First-principles data

1. VPtNi (#44): DFT-LDA density of states within about 0.2 eV of the Fermi level 0.767 states/eV per atom, mean Fermi velocity 3.728 10⁵ m/s
2. TaNbC₂ (#166), in the TaMoC₂ lattice: rSCAN density of states within about 0.2 eV of the Fermi level 0.306 states/eV per atom, mean Fermi velocity 8.026 10⁵ m/s
3. 1T-TiSe₂, under biaxial strain of +2% in the (0001) plane, other dimensions fixed: DFT (r2SCAN) density of states within about 0.2 eV of the Fermi level 0.198 states/eV per atom, mean Fermi velocity 2.603 10⁵ m/s
4. TaZn₂ (#65), ε_[001] = -0.8%, uniaxial: PW91 density of states within about 0.2 eV of the Fermi level 0.290 states/eV per atom
5. ZrN (#225), in the TiN lattice: RPBE density of states within about 0.2 eV of the Fermi level 0.269 states/eV per atom, mean Fermi velocity 11.88 10⁵ m/s, shear modulus (Hill average) 235.5 GPa, Young's modulus (Hill average) 622.8 GPa, elastic constant C11 1299 GPa, elastic constant C12 226.5 GPa [lab value: unstrained ZrN (NaCl type, Fm-3m): shear modulus = 159 GPa; unstrained ZrN (fcc, Fm-3m): Young's modulus = 510 GPa]
6. Zr₂TiN₃ (#139): DFT (PBEsol) density of states within about 0.2 eV of the Fermi level 0.379 states/eV per atom, Drude plasma energy (mean over directions) 7.200 eV, Drude plasma energy (in the basal plane) 7.845 eV, Drude plasma energy (along c) 5.697 eV, resistivity times mean free path, ρλ (mean over directions) 7.470 10⁻¹⁶ Ω m², resistivity times mean free path, ρλ (in the basal plane) 6.522 10⁻¹⁶ Ω m²
7. AgLi₅AlSn (#160): revPBE+D3(BJ) density of states within about 0.2 eV of the Fermi level 0.311 states/eV per atom
8. GeSc2Se2Te2 (R-3m), at 4 GPa: PBE+D3(BJ) density of states within about 0.2 eV of the Fermi level 0.834 states/eV per atom
9. Ru5Rh (P-6m2): DFT (PBEsol) density of states within about 0.2 eV of the Fermi level 0.877 states/eV per atom
10. Cd₂Al (#139): DFT-LDA (remark: doubtful) density of states within about 0.2 eV of the Fermi level 0.361 states/eV per atom
11. NbWS₄ (#8): RPBE density of states within about 0.2 eV of the Fermi level 0.447 states/eV per atom
12. HfZr3Si2Ge2 (Pm): LAK density of states within about 0.2 eV of the Fermi level 0.204 states/eV per atom
13. VS2, sheet, -1.5% uniaxial strain along a shortest lattice vector: DFT (PBEsol) density of states within about 0.2 eV of the Fermi level 0.581 states/eV per atom, spin polarisation near the Fermi level -7.64 %, largest spin moment on one atom 0.659 μB, energy relative to the unstrained cell 2.221 meV/atom, uniaxial stress, positive in tension -1.498 N/m
14. stannite Cu₂FeSnS₄, ε_[110] = +3%, uniaxial: RPBE density of states within about 0.2 eV of the Fermi level 0.287 states/eV per atom, spin polarisation near the Fermi level -60.12 %, largest spin moment on one atom 3.178 μB
15. face-centered cubic Ru: RPBE density of states within about 0.2 eV of the Fermi level 1.135 states/eV per atom, mean Fermi velocity 6.542 10⁵ m/s, shear modulus (Hill average) 182.7 GPa, Young's modulus (Hill average) 453.2 GPa, elastic constant C11 453.4 GPa, elastic constant C12 209.8 GPa [lab value: Ru (P63/mmc): shear modulus = 172.6 GPa, Young's modulus = 414 GPa (static)]
16. rock salt NbC, in the NbN lattice: DFT (r2SCAN) density of states within about 0.2 eV of the Fermi level 0.338 states/eV per atom
17. KLaSn₂S₆ (#123): WC density of states within about 0.2 eV of the Fermi level 0.194 states/eV per atom
18. WSiC2 (P-4m2): SCAN density of states within about 0.2 eV of the Fermi level 0.663 states/eV per atom, mean Fermi velocity 4.080 10⁵ m/s
19. IrCuAl2 (P4/mmm), -3% biaxial strain in the (100) plane, other dimensions held: DFT (PBE) density of states within about 0.2 eV of the Fermi level 0.275 states/eV per atom, mean in-plane stress, positive in tension -13.01 GPa
20. Ag₂CuSn (#25), under biaxial strain of +1.6% in the (001) plane, other dimensions fixed: DFT (PBEsol) density of states within about 0.2 eV of the Fermi level 0.271 states/eV per atom, mean in-plane stress, positive in tension 3.368 GPa
21. Ti₃Al₅ (#47), under biaxial strain of +3% in the (001) plane: WC density of states within about 0.2 eV of the Fermi level 0.612 states/eV per atom
22. PtNiAgCu₅ (#25), ε_[001] = +0.75%, uniaxial: DFT (PBEsol) density of states within about 0.2 eV of the Fermi level 0.474 states/eV per atom, energy relative to the unstrained cell 0.186 meV/atom, uniaxial stress, positive in tension 0.610 GPa
23. Sr₂RhO₄ (#139), P = 9 GPa: DFT-LDA density of states within about 0.2 eV of the Fermi level 0.630 states/eV per atom, largest spin moment on one atom 0.000 μB
24. delta-WN, applied [11-20]–[0001] shear of +5.4%: DFT (PBE) density of states within about 0.2 eV of the Fermi level 0.539 states/eV per atom, mean Fermi velocity 6.575 10⁵ m/s, energy relative to the unstrained cell 10.64 meV/atom, shear stress 5.823 GPa